formula & space group & method & result \\
\hline
Hf3Cu4Ge2 & P-62m & PW91+SOC & DOS near E$_F$ (about ±0.2 eV) 0.327 states/eV per atom \\
cubic RuRhGa$_2$ & Fm-3m & LDA & DOS near E$_F$ (about ±0.2 eV) 0.273 states/eV per atom; average v$_F$ 7.817 10⁵ m/s; G$_H$ 106.0 GPa; isotropic Young's modulus in the Voigt–Reuss–Hill (VRH) scheme 275.5 GPa; C$_{11}$ 369.2 GPa; C$_{12}$ 160.0 GPa \\
orthorhombic In$_3$AlN$_3$Sb & Pmm2 & r2SCAN+rVV10 & DOS near E$_F$ (about ±0.2 eV) 0.118 states/eV per atom \\
tetragonal NaBi & P4/mmm & optB88-vdW & DOS near E$_F$ (about ±0.2 eV) 0.413 states/eV per atom; G$_H$ 14.94 GPa; isotropic Young's modulus in the Voigt–Reuss–Hill (VRH) scheme 38.33 GPa; C$_{11}$ 70.37 GPa; C$_{12}$ 10.37 GPa; C$_{13}$ 15.11 GPa \\